According to r²SCAN, Si3PON5 (space group #7) has a volume of 11.5 Å³/atom.
At the r²SCAN level, TiSnF6 (space group #9) shows a volume of 14.8 Å³/atom.